Calculated properties

[r2SCAN] Ti5Ir3 (P4/mmm): cell length a = 3.066 Å, lattice constant c = 12.89 Å, mass density = 11.18 g/cm3, mean nearest-neighbour (NN) spacing = 2.684 Å